- VRu4Ge3 (space group I4/mmm), (100) surface, 6.3 Å film: HSE theoretical VBM–CBM gap 0.00 eV
- CoAg2Cu3 (space group #164), (11-20) face, 8.0 Å film: WC theoretical VBM–CBM gap 0.00 eV
- PtSSe (space group #8): HSE06+D3 theoretical VBM–CBM gap 0.55 eV
- WNi3 (space group #194): HSE theoretical VBM–CBM gap 0.00 eV
- Sb2TeSeBr2 (space group #6): DFT-LDA theoretical VBM–CBM gap 0.66 eV
- magnesium metasilicate post-perovskite (space group #63): PBEsol+D3(BJ) theoretical VBM–CBM gap 5.00 eV; vs lab value: MgSiO3 (enstatite, Pbca): band gap 8.8 eV (300 K, normal-incidence specular reflectance)
- Y5PdIn4 (space group P4/mmm), (101) surface, 6.9 Å film: HSE theoretical VBM–CBM gap 0.00 eV
- HfZrNb2Sn2 (space group #107): HSE theoretical VBM–CBM gap 0.00 eV